1. silver astatide (AgAt) [F$\bar{4}$3m], (110) surface, slab thickness = 14.1 Å: HISS (remark: doubtful: the cells may differ in a second way, such as a distortion that only some of them made, so their differences needn't come from the stated change) conduction band minimum below the vacuum level 4.4 eV
2. HfSnSSe3, neutral Se vacancy (site 3 of 3) in a sheet, 24-atom cell: HISS (remark: doubtful) conduction band minimum below the vacuum level 5.0 eV
3. hafnium disulfide (HfS$_2$), isolated sheet: PBE0@PBE conduction band minimum below the vacuum level 4.4 eV
4. Ag$_2$TeS$_3$ [Cc], (010) surface, slab thickness = 17.0 Å: vdW-DF2 conduction band minimum below the vacuum level 4.0 eV
5. Cu$_2$MgSe$_2$ [R$\bar{3}$m], (11$\bar{2}$0) surface, slab thickness = 7.8 Å: HSE06 conduction band minimum below the vacuum level 3.8 eV
6. K2NiF4-type dicalcium silicate, (100) surface, slab thickness = 3.6 Å: HSE06 conduction band minimum below the vacuum level 1.2 eV
7. 12H polytype of cadmium iodide [P$\bar{3}$m1], isolated sheet, 3 layers thick: N12 conduction band minimum below the vacuum level 3.7 eV
8. CdAt$_2$ [R$\bar{3}$m], isolated sheet, 1-layer: rVV10 conduction band minimum below the vacuum level 4.1 eV